{"formula": "Sc₂Fe₂Al", "sg": "Immm", "xc": "DFT (r2SCAN)", "remark": "doubtful", "mean atomic volume [Å³/atom]": 17.0}
{"formula": "CsTlSnCl5Br", "sg": "Imm2", "xc": "DFT (PBEsol)", "effective mass of electrons [m₀]": 0.47}
{"formula": "AlGa₃S₆", "sg": "P1", "xc": "PET-OMat-S+D3(BJ) (machine-learned potential)", "vt (polycrystal) [km s⁻¹]": 2.893, "θD from the mean sound velocity [K]": 343.5}
{"formula": "TaVNbRu", "sg": "P4mm", "xc": "MACE-MPA-0 (machine-learned potential)", "enthalpy of formation [eV/atom]": -0.22}
{"formula": "PbHg₄S₃Se₂", "sg": "C2/m", "case": "on the lattice of PbCd4S3Se2", "xc": "hybrid DFT (HSE06)", "near-Fermi-level density of states (DOS, window half-width ≈ 0.2 eV) [states/eV per atom]": 0.059}
{"formula": "NbRh₅", "sg": "Cmmm", "case": "-2.4% biaxial strain in the (001) plane", "xc": "PET-OMAD-S (machine-learned potential)", "mean atomic volume [Å³/atom]": 13.6}
{"formula": "BaGa₂Te₄", "sg": "P4/nbm", "xc": "N12", "directionally averaged hole effective mass (harmonic mean) [m₀]": 0.296, "highest Γ-point phonon frequency of the simulation cell [1/cm]": 230.3}
{"formula": "Mg₂AuAg", "sg": "I4̄m2", "xc": "LAK", "near-Fermi-level density of states (DOS, window half-width ≈ 0.2 eV) [states/eV per atom]": 0.196, "mean Fermi velocity ⟨vF⟩ [10⁵ m/s]": 11.37, "relative total energy (Fm3̄m phase taken as zero) [meV/atom]": 57.62}
{"formula": "Cd₄SSeTe₂", "sg": "P4̄2m", "case": "+6.75% shear strain between [001] and [100]", "xc": "PET-OMAD-S+D3(BJ) (machine-learned potential)", "remark": "without LO-TO splitting", "maximum zone-center phonon frequency (no LO-TO splitting) [1/cm]": 261}
{"formula": "InGaAl₂Sb₃As", "sg": "Cm", "xc": "DFT (r2SCAN)", "enthalpy of formation [eV/atom]": -0.31}
{"formula": "LaZrCo₂Si₂", "sg": "P3̄m1", "case": "-1% biaxial strain in the (0001) plane", "xc": "DFT (r2SCAN)", "relative change in the (0001) interplanar spacing [%]": 0.901}
{"formula": "CdZn₅Se₂Te₄", "sg": "P3m1", "xc": "DFT (LDA)", "mean atomic volume [Å³/atom]": 26.4}
{"formula": "Cd₆ZnTe₇", "sg": "R3m", "xc": "PET-OMat-S (machine-learned potential)", "enthalpy of formation [eV/atom]": -0.46}
{"formula": "V₂Ru₃", "sg": "I4/mmm", "xc": "AM05", "near-Fermi-level density of states (DOS, window half-width ≈ 0.2 eV) [states/eV per atom]": 0.913}
{"formula": "MgAg6Al", "sg": "P-6m2", "xc": "r2SCAN+D3(BJ)", "remark": "doubtful: it includes the strain energy of another functional's geometry", "enthalpy of formation [eV/atom]": -0.08}
{"formula": "Cd₃ZnTe₄", "sg": "I4̄2m", "xc": "DFT (LDA)", "lowest zone-centre optic mode frequency (negative when imaginary) [1/cm]": 37.61}